Simulation summary

Task: estimate the r²SCAN+rVV10 result for CS2 (carbon disulfide) [P42/mnm, tetragonal] (at 6 GPa).
Answer: me* 0.67 mₑ

Q: What does DFT-HSE06 give for scheelite-type yttrium orthovanadate (-4.5% uniaxial strain along [001], other dimensions held) (remark: doubtful)?
A: The me* is 3.13 mₑ.

Q: What does DFT-r2SCAN give for YLuH2O2S2 [Pm, monoclinic]?
A: The me* is 1.34 mₑ.

Task: estimate the LAK result for K2CaBr4 [I4/mmm, tetragonal] (on the lattice of Rb2CaBr4).
Answer: me* 0.42 mₑ

Task: estimate the DFT-r2SCAN result for Ga3Al5P7As [R3m, rhombohedral] (+1.5% biaxial strain in the (0001) plane).
Answer: me* 0.37 mₑ

Task: estimate the DFT-PBEsol result for YAlGeO5 [Pbam, orthorhombic].
Answer: me* 0.45 mₑ

Task: estimate the LMBJ result for Mg2PbSe2Te [Cmc21] (on the lattice of Mg2CdSe2Te).
Answer: me* 0.61 mₑ

Q: What does GLLB-SC give for Ba2SnSe2S2 [P21/m, monoclinic]?
A: The me* is 0.47 mₑ.

Task: estimate the rVV10 result for Ca2CrO3Br [P4/nmm, tetragonal] (remark: not the ground state; doubtful).
Answer: me* 1.37 mₑ

Task: estimate the r²SCAN+SOC result for K2TiWN4 [I-4].
Answer: me* 0.75 mₑ

Q: What does DFT-PBEsol give for LaYO3 (lanthanum yttrium oxide) [Imma, orthorhombic] (-2% biaxial strain in the (100) plane)?
A: The me* is 0.90 mₑ.

Task: estimate the DFT-PBEsol result for SrAg2S2 [I41/amd, tetragonal] (-0.75% uniaxial strain along [100]).
Answer: me* 0.23 mₑ

Q: What does DFT-HSE06 give for K2HgSnSe4 [I-42m, tetragonal]?
A: The me* is 0.25 mₑ.

Q: What does DFT-PBEsol give for LiY2RuO6 [P21/c] (remark: doubtful: the gap is so narrow that the bands may be inverted)?
A: The me* is 1.70 mₑ.

Task: estimate the DFT-r2SCAN result for MgCN2 (magnesium cyanamide) [R-3m, rhombohedral] (-1% uniaxial strain along [0001]).
Answer: me* 0.95 mₑ

Q: What does TASK give for HfSSe [P63mc, hexagonal]?
A: The me* is 0.63 mₑ.

Q: What does DFT-r2SCAN give for Ag2SiS3 [P21/c, monoclinic] (+3% uniaxial strain along [010], other dimensions held)?
A: The me* is 0.26 mₑ.

Q: What does DFT-HSE06 give for Rb2ZnSnTe4 [I-42m, tetragonal]?
A: The me* is 0.36 mₑ.

Task: estimate the DFT (LDA) result for Ge2HfCl7F [Cm, monoclinic] (remark: doubtful).
Answer: me* 0.65 mₑ

Q: What does DFT-HSE06 give for SnO [Pca21] (+3% uniaxial strain along [100], other dimensions held) (remark: doubtful)?
A: The me* is 0.51 mₑ.

Q: What does DFT (LDA) give for HfTiNi2Si2 [R3m, rhombohedral]?
A: The me* is 0.74 mₑ.

Task: estimate the rVV10 result for C18H4I4N4S4 [P-1, triclinic] (remark: doubtful).
Answer: me* 1.44 mₑ

Task: estimate the rVV10 result for Pb4Cd2Se5Te [P-3m1].
Answer: me* 0.15 mₑ

Q: What does DFT (LDA) give for Cs2PdTe2 [Immm]?
A: The me* is 0.57 mₑ.